Computed values

Task: estimate the LDA (VWN) result for barium copper sulfur fluoride (BaCuSF) [P4/nmm].
Answer: directionally averaged hole effective mass (harmonic mean) 0.849 mₑ

Q: What does DFT (PBEsol) give for rock-salt quicklime (+0.8% strain applied along the [111] axis)?
A: The directionally averaged hole effective mass (harmonic mean) is 0.817 mₑ, the energy relative to the unstrained structure is 0.449 meV/atom and the longitudinal stress in uniaxial tension (+) or compression (−) is 1.523 GPa.

Task: estimate the DFT (PBE) result for perovskite potassium trifluorozincate (remark: doubtful).
Answer: directionally averaged hole effective mass (harmonic mean) 1.154 mₑ

Q: What does optB88-vdW give for chalcopyrite lithium gallium telluride (P = 0.5 GPa)?
A: The directionally averaged hole effective mass (harmonic mean) is 0.315 mₑ.

Q: What does DFT-LDA give for wurtzite AlN [P63mc] (+1% biaxial strain in the (0001) plane)?
A: The directionally averaged hole effective mass (harmonic mean) is 0.656 mₑ.

Task: estimate the DFT-LDA result for BaMg<sub>2</sub>BiAs [C2/m].
Answer: directionally averaged hole effective mass (harmonic mean) 0.174 mₑ and E<sub>mix</sub> (ref. BaMg<sub>2</sub>Bi<sub>2</sub> and BaMg<sub>2</sub>As<sub>2</sub>, both P-3m1) 22.96 meV/atom

Q: What does DFT (PBEsol) give for smithsonite (zinc carbonate)?
A: The directionally averaged hole effective mass (harmonic mean) is 1.658 mₑ, the arithmetic mean of the Voigt and Reuss shear moduli is 55.25 GPa, the VRH-averaged elastic modulus E is 145.3 GPa, the elastic constant C<sub>11</sub> is 257.9 GPa, the elastic constant C<sub>12</sub> is 116.6 GPa and the elastic constant C<sub>13</sub> is 81.99 GPa.

Q: What does r2SCAN meta-GGA give for wurtzite beryllium telluride?
A: The directionally averaged hole effective mass (harmonic mean) is 0.360 mₑ.